DFT results

Calculations on a vacant O site near the interface of (001)-oriented monoclinic HfO2 on amorphous SiO2 (d = 1.5 Å from interface 1 into m-HfO2) with HSE06 (remark: one site in one model; a metastable level; the defect moves or rebonds away from this site; this method missed its lab check) yield a trap energy above the monoclinic HfO2 valence band, +2/+1 transition of 4.26 eV and a trap energy above the monoclinic HfO2 valence band, -1/-2 transition of 5.21 eV.